DFT results

We ran HSE06 on Sr2Pa2O7 [Fd-3m] and found that its calculated direct gap Eg^dir is 2.94 eV.
We ran r²SCAN on LiNa₁₄ [I4/m] and found that its modulus of rigidity (G) is 3 GPa and its Young's modulus (Y) is 8 GPa.
When GeSe₃Si [C2/m] is calculated with r2SCAN+D4, the modulus of rigidity (G) is 16 GPa and the Young's modulus (Y) is 38 GPa.
We ran r2SCAN+rVV10 on the (011̄2) surface of NOTi₃ [R3c] and found that its surface energy σ is 2.3 J/m2.